First-principles data

We ran r2SCAN+rVV10 on the reaction Bi (adatom) + As (top layer) → Bi (top layer) + As (adatom) (incorporation of an adatom) on clean AlAs (110) (surface cell area 1.36 nm²) and found that its mean length of the Bi atom's bonds to the host (as an adatom) is 3.08 Å and its mean length of the Bi atom's bonds to the host (in the top layer) is 2.96 Å.

When a neutral Bi atom on As's site in clean GaAs (110) (surface cell area 1.35 nm²) is calculated with r2SCAN+rVV10, the mean length of the Bi atom's bonds to the host (in the top atomic layer) is 2.70 Å, the mean length of the Bi atom's bonds to the host (in the second atomic layer) is 2.66 Å, the mean length of the Bi atom's bonds to the host (in the third atomic layer) is 2.65 Å, the mean length of the Bi atom's bonds to the host (in the fourth atomic layer) is 2.63 Å and the mean length of the Bi atom's bonds to the host (in the sixth atomic layer) is 2.63 Å.